First-principles data

Crystal; Case; Method; Remark; Result
W(110) with 3.5 Cl per nm² on its terrace; etch step *WO2 + *Cl → WO2Cl(g) (the W is an adatom, and takes Cl from the terrace), 1.13 nm² cell; r²SCAN+rVV10; "not checked against measurements; a higher saddle may lie on the way"; "forward activation energy 0.96 eV; Ea,rev (from the adsorbed products) 0.47 eV"
otherwise H-saturated Si(110); "reaction SiH2Cl2(g) → SiHCl2* + H* (dissociative adsorption; SiHCl2 goes to the Ge atom and H to the Si atom) at two bonded surface atoms (bare Si and bare Ge), 1.25 nm² slab cell"; rev-vdW-DF2//r²SCAN+rVV10; r2SCAN+rVV10 missed its lab check on barriers; "barrier height referenced to the adsorbed state 0.45 eV; ETS relative to separated reactants 0.07 eV; reverse reaction barrier 1.96 eV; energetic span δE, max(Ej − Ei) with state j after state i 0.45 eV"
clean (110)-oriented InP surface; reaction Si (adatom) + In (top layer) → Si (top layer) + In (adatom) (an adatom's exchange into the top layer), 1.47 nm² slab cell; rev-vdW-DF2//r²SCAN+rVV10; not checked against measurements; "activation energy barrier (Ea) 0.23 eV; reverse reaction barrier 1.64 eV"
Co(0001) (clean surface); "reaction HfCp(OMe)3 → C8H13HfO3* + H* (by C-H scission; HfCp(OMe)3 = (cyclopentadienyl)trimethoxohafnium), lateral cell area: 0.84 nm²"; r²SCAN+rVV10; "this method missed its lab check on barriers; crowded by its periodic images"; "surface reaction barrier starting from the adsorbed state 0.75 eV; ETS relative to the separated reactants -1.32 eV"
bare InN(0001)-2×2 surface with In adatoms; "reaction H2(g) → H* + H* (dissociative adsorption; H goes to the In adatom and H to the In rest atom) at an adatom and the nearest rest atom (bare In and bare In), 1.30 nm² slab cell"; HSE06-D3(BJ)//r²SCAN+rVV10; "r2SCAN+rVV10 missed its lab check on barriers; the path was followed in a higher electronic state"; "barrier height referenced to the adsorbed state 0.65 eV; ETS relative to separated reactants 0.48 eV; reverse reaction barrier 1.25 eV; energetic span δE, max(Ej − Ei) with state j after state i 0.65 eV"
AlN(0001), with NH2 on three in four of the top Al atoms and NH3 on the rest; reaction Hacac → C5H7O2* + H* (Hacac = acetylacetone (enol)), 1.00 nm² cell; optB88-vdW//r²SCAN+rVV10; "r2SCAN+rVV10 missed its lab check on barriers; from a constrained structure, not a true saddle; the polar slab has an unscreened field"; "surface reaction barrier starting from the adsorbed state 0.58 eV; ETS relative to the separated reactants -0.13 eV"
a-HfO2 slab with 6.7 surface OH per nm²; "reaction BuCCH → C6H9* + H* (by C-H scission; BuCCH = 1-hexyne), lateral cell area: 1.19 nm²"; optB88-vdW//r²SCAN+rVV10; "r2SCAN+rVV10 missed its lab check on barriers; one patch of a glass that a learned potential made"; "surface reaction barrier starting from the adsorbed state 1.11 eV; ETS relative to the separated reactants 0.03 eV"
β-Si3N4(0001) slab capped with 6.0 OH/nm² and 6.0 NH/nm²; etch step (*N)2(*NH)Si(OH) + H2O(g) → (*N)(*NH)Si(OH)2 + *NH (H2O breaking the Si-N back bond (to *N)), periodic slab with a lateral area of 1.50 nm²; r²SCAN+rVV10; "this method missed its lab check on barriers; the surface is metastable, as it has a lower form"; "E_act (adsorbed reactants → TS) 1.97 eV; TS energy relative to isolated reactants 1.33 eV; activation energy of the reverse reaction 0.84 eV"